Calculated properties

CH2OH adsorbed on Mo(110) precovered with 1.1 PhMe per nm², 1.75 nm² cell | rev-vdW-DF2 | net atoms-in-molecules (AIM) charge of the adsorbate: -0.55 e | work function change upon adsorption, ΔΦ: -0.12 eV | highest unscaled harmonic adsorbate frequency ω<sub>max</sub>: 3406 cm^-1
conversion of H2O2 and AlCl2(AsH2)(H2O) to H2O and AlCl2(OAsH2)(H2O) in an aqueous medium, undissociated molecules at 1 mol/L in pure water, no explicit solvent | r²SCAN-D4/SMD//B3LYP-D4 (remark: checked against only a few measurements) | ΔG<sub>rxn</sub> at 25 °C: -384.5 kJ mol⁻¹
the aqueous cleavage of the Ti-O bond of Ti(OH)3-OTi(OH)3 (a cluster model of TiO2) by acid hydrolysis with H3O⁺, 2 further explicit waters, etchant at 1 mol/L, hydrolysis | ωB97M-V/SMD//B3LYP-D4 (remark: this method missed its lab check; the metal has fewer neighbors than in many solids, so may react far more easily than its film; the metal may hold too few waters; ωB97M-V's barriers on metals are below measured ones; forms with a further bridge, which can be much lower, were left out) | gas-phase electronic contribution to ΔG‡ at 25 °C: 21.3 kJ mol⁻¹ | contribution of implicit solvation to the free energy of activation at 25 °C: 15.3 kJ mol⁻¹ | ΔZPE‡ at 25 °C: -6.3 kJ mol⁻¹ | thermal enthalpy component of the free energy barrier at 25 °C: -1.2 kJ mol⁻¹ | contribution of the entropy of activation to ΔG‡ at 25 °C (−TΔS‡): 2.7 kJ mol⁻¹
ordered GeSe<sub>0.25</sub>S<sub>0.75</sub> (P-1), Be at the Ge position (BeGe), ordered alloy phase, 2i site with 3 S in the first coordination shell, ⟨d⟩ = 2.44 Å, atoms exchanged with pure-element reservoirs | rev-vdW-DF2 with HSE06 band edges (remark: a lower state may be missing; not checked against measurements) | formation energy with the Fermi level at midgap: -0.64 eV | defect charge state q (E<sub>F</sub> at midgap): 0.00 e
OsSi (Pm-3m), free-standing 2.97 nm thick (111) film, 35 atomic layers, both faces Si-terminated, 300 K, current along [10-1] | PBEsol + non-self-consistent spin-orbit coupling on rescaled r²SCAN geometries (remark: not checked against measurements) | ballistic conductance per unit width at E − E<sub>F</sub> = -0.2 eV: 15.7 G₀/nm | ballistic conductance per unit width at E − E<sub>F</sub> = -0.1 eV: 12.9 G₀/nm | ballistic conductance per unit width at E − E<sub>F</sub> = +0.1 eV: 9.98 G₀/nm | ballistic conductance per unit width at E − E<sub>F</sub> = +0.2 eV: 9.36 G₀/nm
Co diffusion along the coincidence-site-lattice interface between Ru(0001) and N-terminated TiN(111), lattices matched 16:13 by surface cells, in-plane rotation 13.9°, TiN lattice strained to fit by 0.3% and 0.3% | r2SCAN (remark: this method missed its lab check; an idealized interface) | vacancy-mediated migration barrier of substitutional Co on Ru sites along [2-1-10], as an Co–vacancy pair: 2.16 eV | vacancy-mediated migration barrier of substitutional Co on Ru sites along [01-10], as an Co–vacancy pair: 2.16 eV | migration energy of the Co interstitial or interstitialcy along [2-1-10]: 2.14 eV | migration energy of the Co interstitial or interstitialcy along [01-10]: 2.14 eV
gaseous ZnH(NEtMe), name: (ethylmethylamido)hydridozinc | binary-encounter-Bethe (BEB) theory on Hartree-Fock orbitals with an ωB97M-V threshold (remark: this method missed its lab check) | total electron-impact ionization cross section at the peak: 13.7 Å²
the reaction SiClI* → SiI* + Cl* on Mo/Si-terminated tetragonal MoSi2(110) | RPBE//rev-vdW-DF2 (remark: not checked against measurements) | reaction energy E<sub>rxn</sub>, non-interacting separate adsorbates: -0.22 eV
clean Ge(001)-(2×1) apart from the reaction site, reaction I* + H* → HI(g) (recombinative desorption) at neighbouring atoms of two dimers in one row (Ge-I and Ge-H), A = 2.56 nm² per surface cell | HSE06-D3(BJ)//r²SCAN+rVV10 (remark: r2SCAN+rVV10 missed its lab check on barriers; no saddle was found) | activation energy E<sub>a</sub>: 2.15 eV
SiHCl<sub>2</sub>/IrSi(011) (b < a < c setting, Si-terminated) with 5.1 F/nm² preadsorbed, in-plane cell area 1.57 nm² | rev-vdW-DF2 | net atoms-in-molecules (AIM) charge of the adsorbate: 0.53 e | work function change upon adsorption, ΔΦ: -0.30 eV | highest unscaled harmonic adsorbate frequency ω<sub>max</sub>: 2227 cm^-1
an adatom of F on free-standing monolayer GeSe (puckered) | rev-vdW-DF2 (remark: a carrier spreads over the cell; its spin or shape changed in this method; not checked against measurements) | binding energy of the free neutral atom to the sheet (positive if bound): 3.90 eV
F-43m InAs containing 5.6×10²⁰ cm⁻³ of Hf_In defects (3.12% of In sites), host at its undoped r2SCAN+rVV10 lattice constants, with regularly spaced neutral dopants | r2SCAN (remark: the same calculation in HSE06 missed its lab check; dopant states pin the Fermi level, so the carrier count is an estimate) | Δm*<sub>opt</sub>/m*<sub>opt</sub> due to SOC (rigid-band undoped host, same electron count): -1 %